Computed values

compound	space group	case	method	remark	density of electronic states g(E) within roughly 0.2 eV on either side of the Fermi level [states/eV per atom]
Cu4KS3	P4/mmm, no. 123	under biaxial strain of +2% in the (001) plane	DFT (LDA)	-	0.502
Ta5Nb3	Im-3m	-	DFT (r2SCAN)	doubtful	1.403
NiSe2	P63/mmc	-	hybrid DFT (HSE06)	-	0.376
SnHgCu2S3Te	Cm, no. 8	-	mBEEF	doubtful: the average over energy may be far from the value at the Fermi level itself, and can even change the other way	0.039